DD-PBE0 on HSE06 geometries predicts that C on Si's site next to a vacancy of Si in zinc-blende SiGe (F-43m) (an ordered alloy, charge -1, spin 1/2, about Cs symmetry, nucleus: Ge with 3 Si at 2.42 to 2.45 Å, 3.38 Å from the atom with the most spin) (remark: the ground state is unsure; may be spin-contaminated; rough, as it's sensitive to the k-mesh; the isotropic part lacks core polarization) has an isotropic ⁷³Ge hyperfine constant of -43.7 MHz and a ⁷³Ge axial hyperfine parameter b (defined by A∥ = a + 2b) of -1.23 MHz.

DD-PBE0 on HSE06 geometries predicts that an oxygen–germanium divacancy in rutile GeO2 (charge -1, spin 1/2, about Cs symmetry, nucleus: Ge with 6 O at 1.78 to 1.95 Å, 3.34 Å from the atom with the most spin, mean of 2 alike) (remark: the isotropic part lacks core polarization) has an isotropic ⁷³Ge hyperfine constant of 0.95 MHz and a ⁷³Ge axial hyperfine parameter b (defined by A∥ = a + 2b) of -0.08 MHz.

PBEsol on HSE06 geometries gives the divacancy in Ge (at the measured lattice, charge -2, spin 1, about C2h symmetry, nucleus: Ge with 4 Ge at 2.45 to 2.46 Å, 6.71 Å from the atom with the most spin, mean of 2 alike) (remark: the ground state is unsure; probably depends on the cell's size; the isotropic part lacks core polarization) an isotropic ⁷³Ge hyperfine constant of -4.11 MHz and a ⁷³Ge axial hyperfine parameter b (defined by A∥ = a + 2b) of -0.18 MHz.

PBEsol on HSE06 geometries predicts that a pair made of germanium replacing silicon and carbon replacing silicon in low quartz (SiO2) (charge +1, spin 1/2, about C1 symmetry, nucleus: Ge with 4 O at 1.71 to 1.82 Å, part of the defect, 4.14 Å from the atom with the most spin) (remark: the isotropic part lacks core polarization) has an isotropic ⁷³Ge hyperfine constant of 0.20 MHz and a ⁷³Ge axial hyperfine parameter b (defined by A∥ = a + 2b) of -0.03 MHz.